DFT results

We ran transition-state theory on HSE06-D3(BJ)//r²SCAN+rVV10 on tricarbonyl(trimethylenemethane)ruthenium adsorbed on a full inhibitor layer of aniline (bound by aniline → aniline*; 0.9 per nm²) on non-crystalline Al2O3 with an areal fluorine density of 7.2 atoms nm⁻² (in-plane cell area 1.11 nm²) (remark: not checked against measurements; one patch of a glass that a learned potential made; the slab has a lower form; with estimated vibrations) and found that its Arrhenius activation energy of molecular desorption (250 °C) is 0.62 eV, its log10 of the rate constant of molecular desorption in s⁻¹ (150 °C) is 10.2, its log10 of the rate constant of molecular desorption in s⁻¹ (250 °C) is 11.6 and its log10 of the rate constant of molecular desorption in s⁻¹ (350 °C) is 12.5.
We ran transition-state theory on r²SCAN+rVV10 on the reaction [C6H6N]* + Hf(MeCp)2Me2 → Me* + [C6H6N]Hf(MeCp)2Me (Hf(MeCp)2Me2 = dimethylbis(methylcyclopentadienyl)hafnium) at a full inhibitor layer of aniline (bound by aniline → C6H6N* + ½ H2; 5.4 per nm²) on bare (111) face of copper (cell footprint 1.48 nm², gas pressure set to 10 Pa) (remark: not checked against measurements; a surface atom is drawn up, over an unknown barrier; an inhibitor lifts off the surface, over an unknown barrier; an unconfirmed saddle; with estimated vibrations) and found that its Arrhenius activation energy of the reaction from the adsorbed state (250 °C) is 2.14 eV, its log10 of the prefactor of the reaction from the adsorbed state in s⁻¹ (250 °C) is 12.2, its log10 of the rate constant of the reaction from the adsorbed state in s⁻¹ (250 °C) is -8.4, its log10 of the reverse rate constant in s⁻¹ (250 °C) is 7.6 and its log10 of the reaction probability per collision (250 °C) is -23.2.
We ran transition-state theory on rev-vdW-DF2//r²SCAN+rVV10 on the reaction O-[C10H23Si]* + Ru(EtCp)2 → O-Ru(EtCp)* + [C10H23Si]EtCp (Ru(EtCp)2 = bis(ethylcyclopentadienyl)ruthenium) at a full inhibitor layer of (dimethylamino)dimethyl(octyl)silane (bound by SiMe2(nOct)(NMe2) + H* → SiC10H23* + C2H7N; 2.8 per nm²), less one molecule per cell, on amorphous SiO2 with 4.1 OH per nm² (1.45 nm² cell, gas at 10 Pa) (remark: not checked against measurements; from a constrained structure, not a true saddle; one patch of a glass that a learned potential made; the final products' energy is unknown; the reference layer relaxed to a lower form; the slab has a lower form; with estimated vibrations) and found that its log10 of the net rate per site in s⁻¹, ignoring competing reactions (150 °C) is -60.9, its log10 of the net rate per site in s⁻¹, ignoring competing reactions (250 °C) is -49.9 and its log10 of the net rate per site in s⁻¹, ignoring competing reactions (350 °C) is -42.4.
We ran transition-state theory on HSE06-D3(BJ)//r²SCAN+rVV10 on tetrakis(tert-butoxo)hafnium adsorbed on amorphous InGaZnO4 with 6.9 OH per nm² (2.33 nm² cell, gas at 10 Pa) (remark: not checked against measurements; includes a rearrangement of the surface; one patch of a glass that a learned potential made; the adsorbed molecule has a nearly broken bond; the slab has a lower form) and found that its log10 of the equilibrium fractional coverage by the intact molecule, ignoring reactions (250 °C) is 0.0.
When methoxo(methyl)bis(methylcyclopentadienyl)hafnium adsorbed on a-Si2N2O (NH2: 1.7 nm⁻², OH: 3.4 nm⁻², NH: 3.4 nm⁻²) (in-plane cell area 1.18 nm²) is calculated with HSE06-D3(BJ)//r²SCAN+rVV10 (remark: not checked against measurements; one patch of a glass that a learned potential made; the slab has a lower form), the molecular adsorption energy (negative if bound) is -1.29 eV.
We ran r²SCAN+rVV10 on the reaction O-H* + Ru(EtCp)2 → O-Ru(EtCp)* + EtCpH (Ru(EtCp)2 = bis(ethylcyclopentadienyl)ruthenium) at a full inhibitor layer of acetylacetone (enol) (bound by Hacac + OH* → C5H7O2* + H2O; 2.5 per nm²) on disordered RuO2 layer on Ru(0001), with 3.8 OH per nm² (a model of ruthenium's native oxide) (in-plane cell area 1.57 nm²) (remark: one patch of a glass that a learned potential made) and found that its Bader charge of the reacting O atom at the transition state is -0.96 e, its Bader charge of the reacting H atom at the transition state is 0.36 e, its Bader charge of the reacting Ru atom at the transition state is 0.86 e and its Bader charge of the reacting C atom at the transition state is -0.14 e.
When bis(ethylcyclopentadienyl)ruthenium adsorbed on clean tetragonal W2N(001) with a β-Mo2N-type structure (in-plane cell area 1.46 nm²) is calculated with transition-state theory on optB88-vdW//r²SCAN+rVV10 (remark: not checked against measurements; crowded by its periodic images; its electronic state is in doubt; the adsorbed molecule has a nearly broken bond; the slab has a lower form), the Arrhenius activation energy of molecular desorption (250 °C) is 3.79 eV, the log10 of the rate constant of molecular desorption in s⁻¹ (150 °C) is -25.5, the log10 of the rate constant of molecular desorption in s⁻¹ (250 °C) is -16.8, the log10 of the rate constant of molecular desorption in s⁻¹ (350 °C) is -11.0 and the log10 of the rate constant of molecular desorption in s⁻¹ (450 °C) is -6.8.
When the reaction Hf(NMe2)4 → Hf(NMe2)3* + NMe2* (Hf(NMe2)4 = tetrakis(dimethylamido)hafnium) at a full inhibitor layer of phenol (bound by phenol → C6H5O* + ½ H2; 2.5 per nm²) on bare (0001) face of ruthenium (cell footprint 1.57 nm², gas pressure set to 10 Pa) is calculated with transition-state theory on r²SCAN+rVV10 (remark: not checked against measurements; from a constrained structure, not a true saddle; the inhibitors move aside, over an unknown barrier; with estimated vibrations), the log10 of the net rate per site in s⁻¹, ignoring competing reactions (150 °C) is -17.9, the log10 of the net rate per site in s⁻¹, ignoring competing reactions (250 °C) is -15.7 and the log10 of the net rate per site in s⁻¹, ignoring competing reactions (350 °C) is -14.3.
We ran transition-state theory on optB88-vdW//r²SCAN+rVV10 on the reaction HfCl4 → HfCl3* + Cl* at a full inhibitor layer of imidazole (bound by imidazole + OH* → C3H3N2* + H2O; 3.3 per nm²) on a-HfO2 with an OH site density of 6.7 sites/nm² (cell footprint 1.19 nm², gas pressure set to 10 Pa) (remark: not checked against measurements; from a constrained structure, not a true saddle; one patch of a glass that a learned potential made; the product can fall back, so it assumes a further step that takes 1 s; with estimated vibrations) and found that its log10 of the net rate per site in s⁻¹, ignoring competing reactions (150 °C) is -5.9, its log10 of the net rate per site in s⁻¹, ignoring competing reactions (250 °C) is -4.5 and its log10 of the net rate per site in s⁻¹, ignoring competing reactions (350 °C) is -3.6.
When H2 adsorbed on β-Si3N4(0001) with 6.0 OH and 6.0 NH per nm², carrying the product of O-H* + Ru(EtCp)(NC4H4) → O-Ru(EtCp)* + pyrrole (1.50 nm² cell) is calculated with r²SCAN+rVV10 (remark: the slab has a lower form), the change in the cell's dipole moment on adsorption (positive if its positive end points outward) is 0.13 e Å, the zero-point correction to the adsorption energy is 0.15 eV and the harmonic entropy of adsorption (250 °C, 1 bar) is -120 J/(mol K).
When the reaction Ru(EtCp)2 → C14H17Ru* + H* (by C-H scission, and then H2O leaves to the gas; Ru(EtCp)2 = bis(ethylcyclopentadienyl)ruthenium) at a full inhibitor layer of (dimethylamino)trimethylsilane (bound by SiMe3(NMe2) + H* → SiC3H9* + C2H7N; 2.8 per nm²) on native cobalt oxide, modelled as wurtzite CoO(0001) with 5.7 bridging OH/nm² (cell footprint 1.40 nm², gas pressure set to 10 Pa) is calculated with transition-state theory on rev-vdW-DF2//r²SCAN+rVV10 (remark: not checked against measurements; from a constrained structure, not a true saddle; the highest top is that of the by-product's leaving; the true top may be higher; this method nearly closes the oxide's gap; with estimated vibrations), the Arrhenius activation energy of the reaction from the adsorbed state (250 °C) is 2.77 eV, the log10 of the rate constant of the reaction from the adsorbed state in s⁻¹ (250 °C) is -13.5 and the log10 of the reaction probability per collision (250 °C) is -27.5.
When the reaction C5H13O2Si* + H2O → C5H14O2Si + OH* at a full inhibitor layer of trimethoxy(propyl)silane (bound by Si(nPr)(OMe)3 → SiC5H13O2* + CH3O*; 1.3 per nm²) on bare TiSi2 (C54) (001) (cell footprint 1.57 nm², gas pressure set to 10 Pa) is calculated with transition-state theory on rev-vdW-DF2//r²SCAN+rVV10 (remark: r2SCAN+rVV10 missed its lab check on layers' densities and losses; the slab has a lower form), the log10 of the net rate per site in s⁻¹, ignoring competing reactions (150 °C) is 3.5, the log10 of the net rate per site in s⁻¹, ignoring competing reactions (250 °C) is 3.2, the log10 of the net rate per site in s⁻¹, ignoring competing reactions (350 °C) is 2.9 and the log10 of the net rate per site in s⁻¹, ignoring competing reactions (450 °C) is 2.7.
We ran transition-state theory on rev-vdW-DF2//r²SCAN+rVV10 on the reaction [C12H28NSi]* + Mo(CO)6 → [C12H28NSi]Mo(CO)5* + CO at a full inhibitor layer of (dimethylamino)dimethyl(octyl)silane (bound by SiMe2(nOct)(NMe2) → SiC12H28N* + ½ H2; 2.6 per nm²) on bare (110) face of molybdenum (cell footprint 1.54 nm², gas pressure set to 10 Pa) (remark: not checked against measurements; from a constrained structure, not a true saddle; its electronic state is in doubt; with estimated vibrations) and found that its log10 of the net rate per site in s⁻¹, ignoring competing reactions (150 °C) is -17.4, its log10 of the net rate per site in s⁻¹, ignoring competing reactions (250 °C) is -14.8 and its log10 of the net rate per site in s⁻¹, ignoring competing reactions (350 °C) is -13.0.
We ran transition-state theory on optB88-vdW//r²SCAN+rVV10 on tetrakis(dimethylamido)hafnium adsorbed on a full inhibitor layer of (dimethylamino)dimethyl(octyl)silane (bound by SiMe2(nOct)(NMe2) → SiC11H26N* + CH3*; 1.3 per nm²) on bare W(110) (1.48 nm² cell) (remark: not checked against measurements; its electronic state is in doubt; with estimated vibrations) and found that its Arrhenius activation energy of molecular desorption (250 °C) is 0.96 eV, its log10 of the rate constant of molecular desorption in s⁻¹ (150 °C) is 7.6, its log10 of the rate constant of molecular desorption in s⁻¹ (250 °C) is 9.8 and its log10 of the rate constant of molecular desorption in s⁻¹ (350 °C) is 11.3.
When the initial uptake of PCl3 with no inhibitor on Ge(100)-(2×1), with one H on each dimer atom versus amorphous SiO2 with 4.1 OH per nm² (precursor at 10 Pa) is calculated with transition-state theory on r²SCAN+rVV10 (no better than guessing on published processes) (remark: this method missed its lab check on sticking probabilities; first steps on ideal surfaces, not a film's selectivity; one patch of a glass that a learned potential made; the limits are for a further step that takes 1 s or no time; the slab has a lower form; this approach missed its lab check on selectivity; uptake on H-terminated Ge is rough), the lower limit of log10 of the uptake rate on H-terminated Ge over that on SiO2 (400 °C) is -3.7, the lower limit of log10 of the uptake rate on H-terminated Ge over that on SiO2 (500 °C) is -4.9 and the lower limit of log10 of the uptake rate on H-terminated Ge over that on SiO2 (600 °C) is -5.8.
We ran optB88-vdW//r²SCAN+rVV10 on tricarbonyl(trimethylenemethane)ruthenium adsorbed on a full inhibitor layer of benzaldehyde (bound by benzaldehyde → benzaldehyde*; 2.2 per nm²) on bare TiN(100) (1.78 nm² cell) (remark: not checked against measurements) and found that its molecular adsorption energy (negative if bound) is -0.60 eV.